Formula	Space group	Case	Functional	Remark	Result
m-HfO2	-	Y incorporated on the Hf sublattice adjacent to the H interstitial, N↑ − N↓ equivalent to 1 μB at q = -1 and 0 μB at q = -2, higher-lying local minimum at q = -1	DD-r2SCAN	one charge is never the lowest (negative U); the pair isn't bound at some charges; such values missed their lab check	structural relaxation energy of the q = -1 state from the atomic positions of the q = -2 state 1.77 eV; Huang–Rhys factor in charge state -1, starting from the geometry of charge state -2 55; energy of the effective phonon mode at charge -1, 1D configuration coordinate for the -1/-2 transition 29 meV; structural relaxation energy of the q = -2 state from the atomic positions of the q = -1 state 2.11 eV; Huang–Rhys factor in charge state -2, starting from the geometry of charge state -1 54; energy of the effective phonon mode at charge -2, 1D configuration coordinate for the -1/-2 transition 36 meV
4H-SiC	P63mc, no. 186	Al incorporated on the C sublattice, at a hexagonal (h) C lattice site, total spin moment 1 μB in the 0 charge state and 0 μB in the -1 charge state, a metastable rather than ground state in the -1 charge state	DFT-r2SCAN	the same atoms are lower as another defect; such values missed their lab check	structural relaxation energy of the q = 0 state from the atomic positions of the q = -1 state 0.33 eV; Huang–Rhys factor in charge state 0, starting from the geometry of charge state -1 4.8; energy of the effective phonon mode at charge 0, 1D configuration coordinate for the 0/-1 transition 59 meV; structural relaxation energy of the q = -1 state from the atomic positions of the q = 0 state 0.34 eV; Huang–Rhys factor in charge state -1, starting from the geometry of charge state 0 4.8; energy of the effective phonon mode at charge -1, 1D configuration coordinate for the 0/-1 transition 61 meV